Within rev-vdW-DF2, F in place of one Si atom in the top plane of the Si-terminated ZrSi2(021) surface (axes c < a < b, F relaxes off the site) is found to have a height of the fluorine atom over the uppermost atoms of the pristine surface of 0.34 angstrom, an off-center displacement of F of 1.74 angstrom, a closest fluorine–zirconium contact distance of 2.19 angstrom, a Bader charge on F of -0.77 e and a largest shift in a host atom's position of 0.17 angstrom.
Within DFT (r2SCAN), an In atom (bonded to 5 O and 1 H; to 5 O without the defect; 1.91 Å from the defect) at interstitial H (charge -1; as H on metal; nearest metals Ga at 1.6 Å, In at 1.9 Å, Ga at 2.7 Å, Zn at 3.1 Å and Ga at 3.2 Å) in amorphous In-Ga-Zn oxide (In:Ga:Zn = 2:2:1) (remark: not checked against measurements; a learned potential made the glass; usually not the lowest form at this charge; without the cell's charged background, about 0.2 eV higher per unit of positive charge; with the core hole its sign may differ) is found to have an initial-state In 1s binding energy relative to the average for indium in the defect-free film of -0.12 eV and an initial-state contribution to the In 1s binding energy shift, referenced to the same atom with no defect present of -0.33 eV.
La-substituted HfO$_{2}$ in the monoclinic P21/c structure (6.25% of cation sites, filled layer by layer in adjacent planes normal to the polar phase's c axis) with charge-balancing vacancies on 1.56% of the O sublattice (Hf$_{30}$La$_{2}$O$_{63}$ periodic cell, no epitaxial constraint, relaxed lattice) was studied in r2SCAN+rVV10 (remark: not checked against measurements), where its ΔE vs. Pca2_1 equals -12.6 meV per formula unit.
Within rev-vdW-DF2, atomic Mo adsorbed on Mo(111) is found to have a net QTAIM charge on the adsorbate of -0.17 e, a work function shift on adsorption at 1 adsorbate per 1.2 nm² of -0.01 eV and a maximum harmonic vibrational wavenumber of the adsorbate of 205 cm^-1.